We ran DFT (r2SCAN) on an In atom (bonded to 6 O; 2.71 Å from the defect) at interstitial H (charge +1; as a hydroxyl; nearest metals Zn at 2.6 Å, In at 2.6 Å, In at 2.7 Å, In at 2.7 Å and In at 2.8 Å) in amorphous In-Ga-Zn-O (In:Ga:Zn = 5:1:3) (remark: not checked against measurements; a learned potential made the glass; without the cell's charged background, about 0.2 eV higher per unit of positive charge; with the core hole its sign may differ) and found that its initial-state In 1s binding-energy shift (relative to its element's mean in the defect-free film) is -0.35 eV and its initial-state In 1s binding-energy shift (relative to the same atom without the defect) is 0.12 eV.

When an In atom (bonded to 6 O; to 5 O without the defect; 3.96 Å from the defect) at an O vacancy holding one H (charge +1; as H on metal; the missing O was bonded to 2 In and 2 Zn; nearest metals Zn at 2.2 Å, Zn at 2.3 Å, In at 2.3 Å, In at 2.6 Å and In at 3.0 Å) in non-crystalline In-Zn oxide of metal composition In:Zn = 2:1 is calculated with DFT (r2SCAN) (remark: not checked against measurements; a learned potential made the glass; without the cell's charged background, about 0.2 eV higher per unit of positive charge; with the core hole its sign may differ), the initial-state In 1s binding-energy shift (relative to its element's mean in the defect-free film) is -0.10 eV and the initial-state In 1s binding-energy shift (relative to the same atom without the defect) is -0.05 eV.

When an In atom (bonded to 6 O; 2.77 Å from the defect) at interstitial H (charge -1; as a hydroxyl; nearest metals In at 2.6 Å, In at 2.8 Å, In at 2.8 Å, In at 2.8 Å and Ga at 2.8 Å) in non-crystalline In-Ga oxide of metal composition In:Ga = 2:1 is calculated with DFT (r2SCAN) (remark: not checked against measurements; a learned potential made the glass; metals trap two of the electrons, and in HSE06 such forms are almost never as stable as charge +1; includes a lasting rearrangement of the glass; without the cell's charged background, about 0.2 eV higher per unit of positive charge; with the core hole its sign may differ), the initial-state In 1s binding-energy shift (relative to its element's mean in the defect-free film) is -0.37 eV and the initial-state In 1s binding-energy shift (relative to the same atom without the defect) is 0.17 eV.

When an In atom (bonded to 6 O; 3.21 Å from the defect) at an O vacancy with one H 2.4 Å away (charge -1; as H on metal; the missing O was bonded to 1 In and 3 Zn; the metals nearest to the vacant site are In at 1.7 Å, Zn at 1.8 Å, Zn at 2.0 Å, Zn at 2.3 Å and In at 3.3 Å) in non-crystalline In-Zn oxide of metal composition In:Zn = 1:3 is calculated with DFT (r2SCAN) (remark: not checked against measurements; a learned potential made the glass; it may ionize in a larger cell; metals trap two of the electrons, and in HSE06 such forms are almost never as stable as charge +1; without the cell's charged background, about 0.2 eV higher per unit of positive charge; with the core hole its sign may differ), the initial-state In 1s binding-energy shift (relative to its element's mean in the defect-free film) is -0.74 eV and the initial-state In 1s binding-energy shift (relative to the same atom without the defect) is -0.04 eV.

When an In atom (bonded to 6 O; 3.38 Å from the defect) at an O vacancy holding two H (charge +2; as one H on metal and a hydroxyl; the missing O was bonded to 3 In and 1 Zn; nearest metals In at 2.0 Å, Zn at 2.3 Å, In at 2.4 Å, In at 2.8 Å and Zn at 2.8 Å) in amorphous In-Ga-Zn-O (In:Ga:Zn = 2:1:3) is calculated with DFT (r2SCAN) (remark: not checked against measurements; a learned potential made the glass; without the cell's charged background, about 0.2 eV higher per unit of positive charge; with the core hole its sign may differ), the initial-state In 1s binding-energy shift (relative to its element's mean in the defect-free film) is 0.09 eV and the initial-state In 1s binding-energy shift (relative to the same atom without the defect) is -0.02 eV.

We ran DFT (r2SCAN) on an In atom (bonded to 5 O and 1 H; to 5 O without the defect; 2.07 Å from the defect) at interstitial H (charge -1; as H on metal; nearest metals Ga at 1.7 Å, In at 2.1 Å, Zn at 3.5 Å, Ga at 3.6 Å and Ga at 3.8 Å) in amorphous In-Ga-Zn oxide (In:Ga:Zn = 1:2:1) (remark: not checked against measurements; a learned potential made the glass; usually not the lowest form at this charge; includes a lasting rearrangement of the glass; without the cell's charged background, about 0.2 eV higher per unit of positive charge; with the core hole its sign may differ) and found that its initial-state In 1s binding-energy shift (relative to its element's mean in the defect-free film) is 0.22 eV and its initial-state In 1s binding-energy shift (relative to the same atom without the defect) is 0.48 eV.

When an In atom (bonded to 6 O; 2.79 Å from the defect) at interstitial H (charge -1; as a hydroxyl; nearest metals Ga at 2.4 Å, Zn at 2.6 Å, In at 2.8 Å, Ga at 3.0 Å and Ga at 3.1 Å) in amorphous In-Ga-Zn-O (In:Ga:Zn = 2:3:1) is calculated with DFT (r2SCAN) (remark: not checked against measurements; a learned potential made the glass; metals trap two of the electrons, and in HSE06 such forms are almost never as stable as charge +1; includes a lasting rearrangement of the glass; without the cell's charged background, about 0.2 eV higher per unit of positive charge; with the core hole its sign may differ), the initial-state In 1s binding-energy shift (relative to its element's mean in the defect-free film) is 0.01 eV and the initial-state In 1s binding-energy shift (relative to the same atom without the defect) is 0.27 eV.

We ran DFT (r2SCAN) on an In atom (bonded to 6 O; 3.52 Å from the defect) at an O vacancy holding one H (charge +1; as H on metal; the missing O was bonded to 4 In; nearest metals In at 2.2 Å, In at 2.4 Å, In at 2.6 Å, In at 2.7 Å and Ga at 2.9 Å) in non-crystalline In-Ga oxide of metal composition In:Ga = 3:1 (remark: not checked against measurements; a learned potential made the glass; without the cell's charged background, about 0.2 eV higher per unit of positive charge; with the core hole its sign may differ) and found that its initial-state In 1s binding-energy shift (relative to its element's mean in the defect-free film) is 0.09 eV and its initial-state In 1s binding-energy shift (relative to the same atom without the defect) is 0.06 eV.